According to LAK, orthorhombic NbPS in Immm (r²SCAN geometry, a < b < c setting) has a Sharvin conductance per unit area through the (111) plane of 0.370 ×10¹⁵ S/m².
At the HSE06 level, orthorhombic LuNiGa in Pnma (r²SCAN meta-GGA geometry, axes labelled c, a, b from longest to shortest) shows a Sharvin conductance per unit area through the (111) plane of 0.537 ×10¹⁵ S/m².
According to PBEsol, Nb2C in P-3m1 (r2SCAN structure) (remark: the lattice has imaginary phonons at 295 K in one or more functionals) has a Sharvin conductance per unit area through the (0001) plane of 0.378 ×10¹⁵ S/m², a Sharvin conductance per unit area through the (10-10) plane of 0.371 ×10¹⁵ S/m², a Sharvin conductance per unit area through the (11-20) plane of 0.367 ×10¹⁵ S/m² and a Sharvin conductance per unit area through the (10-11) plane of 0.382 ×10¹⁵ S/m².
At the PBEsol level, Os in P63/mmc (remark: not checked against measurements) shows a Sharvin conductance per unit area through the (0001) plane of 1.44 ×10¹⁵ S/m², a Sharvin conductance per unit area through the (10-10) plane of 1.14 ×10¹⁵ S/m², a Sharvin conductance per unit area through the (11-20) plane of 1.19 ×10¹⁵ S/m², a Sharvin conductance per unit area through the (10-11) plane of 1.35 ×10¹⁵ S/m² and an orientation-averaged ballistic conductance per unit area of 1.36 ×10¹⁵ S/m².
At the PBEsol level, orthorhombic K$_{6}$ZnBi$_{5}$ in Pmmn (geometry optimized at the r²SCAN level, axis convention a < c < b) (remark: without dispersion, so weakly bound layers or chains may lie too far apart; its Fermi surface is small, so slight doping could change this greatly) shows a Sharvin conductance per unit area through the (111) plane of 0.0803 ×10¹⁵ S/m².
At the r2SCAN level, orthorhombic SrIn in Fdd2 (r2SCAN-optimized geometry with lattice parameters c < a < b) (remark: its Fermi surface is small, so slight doping could change this greatly) shows a Sharvin conductance per unit area through the (111) plane of 0.0479 ×10¹⁵ S/m².
At the LAK level, NbNi3 in Pmmn (r2SCAN structure, axes a < c < b) shows a Sharvin conductance per unit area through the (001) plane of 0.348 ×10¹⁵ S/m², a Sharvin conductance per unit area through the (100) plane of 0.604 ×10¹⁵ S/m², a Sharvin conductance per unit area through the (010) plane of 0.656 ×10¹⁵ S/m², a Sharvin conductance per unit area through the (110) plane of 0.597 ×10¹⁵ S/m², a Sharvin conductance per unit area through the (101) plane of 0.528 ×10¹⁵ S/m² and a Sharvin conductance per unit area through the (011) plane of 0.525 ×10¹⁵ S/m².
According to r2SCAN with spin–orbit coupling, hexagonal LuAgSn in P-62m (r2SCAN-relaxed structure) has a Sharvin conductance per unit area through the (0001) plane of 0.131 ×10¹⁵ S/m², a Sharvin conductance per unit area through the (10-10) plane of 0.0814 ×10¹⁵ S/m², a Sharvin conductance per unit area through the (11-20) plane of 0.0788 ×10¹⁵ S/m² and a Sharvin conductance per unit area through the (10-11) plane of 0.121 ×10¹⁵ S/m².
At the r2SCAN with spin–orbit coupling level, tetragonal LaIrP in I4$_{1}$md (r2SCAN-relaxed structure) shows a Sharvin conductance per unit area through the (001) plane of 0.287 ×10¹⁵ S/m², a Sharvin conductance per unit area through the (100) plane of 0.363 ×10¹⁵ S/m², a Sharvin conductance per unit area through the (110) plane of 0.385 ×10¹⁵ S/m², a Sharvin conductance per unit area through the (101) plane of 0.371 ×10¹⁵ S/m² and a Sharvin conductance per unit area through the (111) plane of 0.388 ×10¹⁵ S/m².
At the LAK level, LaAu2 in P6/mmm (r2SCAN structure) (remark: the lattice has imaginary phonons at 295 K in one or more functionals) shows a Sharvin conductance per unit area through the (0001) plane of 0.484 ×10¹⁵ S/m², a Sharvin conductance per unit area through the (10-10) plane of 0.644 ×10¹⁵ S/m², a Sharvin conductance per unit area through the (11-20) plane of 0.660 ×10¹⁵ S/m² and a Sharvin conductance per unit area through the (10-11) plane of 0.600 ×10¹⁵ S/m².
According to TASK, fcc Ir in Fm-3m (remark: not checked against measurements) has a Sharvin conductance per unit area through the (001) plane of 2.04 ×10¹⁵ S/m², a Sharvin conductance per unit area through the (110) plane of 2.03 ×10¹⁵ S/m², a Sharvin conductance per unit area through the (111) plane of 1.90 ×10¹⁵ S/m² and an orientation-averaged ballistic conductance per unit area of 2.02 ×10¹⁵ S/m².
According to r2SCAN, delafossite CoPdO2 in R-3m (r2SCAN structure) has a Sharvin conductance per unit area through the (0001) plane of 0.0236 ×10¹⁵ S/m², a Sharvin conductance per unit area through the (10-10) plane of 0.388 ×10¹⁵ S/m², a Sharvin conductance per unit area through the (11-20) plane of 0.425 ×10¹⁵ S/m² and a Sharvin conductance per unit area through the (10-11) plane of 0.384 ×10¹⁵ S/m².
At the r2SCAN level, orthorhombic CaAuGa in Pnma (r²SCAN meta-GGA geometry, axes labelled c, a, b from longest to shortest) shows a Sharvin conductance per unit area through the (001) plane of 0.423 ×10¹⁵ S/m², a Sharvin conductance per unit area through the (100) plane of 0.303 ×10¹⁵ S/m², a Sharvin conductance per unit area through the (010) plane of 0.430 ×10¹⁵ S/m², a Sharvin conductance per unit area through the (110) plane of 0.394 ×10¹⁵ S/m², a Sharvin conductance per unit area through the (101) plane of 0.389 ×10¹⁵ S/m² and a Sharvin conductance per unit area through the (011) plane of 0.450 ×10¹⁵ S/m².
At the PBEsol level, Pt2Te3 in R-3m (r2SCAN structure) (remark: without dispersion, so weakly bound layers or chains may lie too far apart) shows a Sharvin conductance per unit area through the (0001) plane of 0.179 ×10¹⁵ S/m², a Sharvin conductance per unit area through the (10-10) plane of 0.312 ×10¹⁵ S/m², a Sharvin conductance per unit area through the (11-20) plane of 0.309 ×10¹⁵ S/m² and a Sharvin conductance per unit area through the (10-11) plane of 0.313 ×10¹⁵ S/m².
According to r2SCAN with spin–orbit coupling, orthorhombic LaRe$_{2}$Si$_{2}$ in Imma (r²SCAN geometry, a < b < c setting) has a Sharvin conductance per unit area through the (001) plane of 0.0875 ×10¹⁵ S/m², a Sharvin conductance per unit area through the (100) plane of 0.280 ×10¹⁵ S/m², a Sharvin conductance per unit area through the (010) plane of 0.242 ×10¹⁵ S/m², a Sharvin conductance per unit area through the (110) plane of 0.263 ×10¹⁵ S/m², a Sharvin conductance per unit area through the (101) plane of 0.277 ×10¹⁵ S/m² and a Sharvin conductance per unit area through the (011) plane of 0.238 ×10¹⁵ S/m².
At the r2SCAN level, tetragonal Ca$_{2}$Cu$_{6}$P$_{5}$ in I4/mmm (r2SCAN-relaxed structure) shows a Sharvin conductance per unit area through the (001) plane of 0.166 ×10¹⁵ S/m², a Sharvin conductance per unit area through the (100) plane of 0.268 ×10¹⁵ S/m², a Sharvin conductance per unit area through the (110) plane of 0.266 ×10¹⁵ S/m², a Sharvin conductance per unit area through the (101) plane of 0.267 ×10¹⁵ S/m² and a Sharvin conductance per unit area through the (111) plane of 0.266 ×10¹⁵ S/m².